| compound | space group | system | theory | result | observed |
|---|---|---|---|---|---|
| ordered BaS₀.₅Se₀.₅ | R-3m | in the Pb₂SSe lattice | r2SCAN meta-GGA | calculated minimum direct band gap 1.984 eV | - |
| ordered Sn₀.₂₅Ge₀.₇₅Se | Pm | - | rVV10 | K0 29 GPa | - |
| WMnF₆ | R-3 | - | PBEsol+SOC | net spin moment 0.39 μB/atom | - |
| B3 zinc oxide | - | uniaxial [001] strain of +2.4%, laterally clamped | GW (G₀W₀@r2SCAN) | calculated minimum direct band gap 2.216 eV | unstrained ZnO (zinc blende, F-43m): band gap 3.27 eV |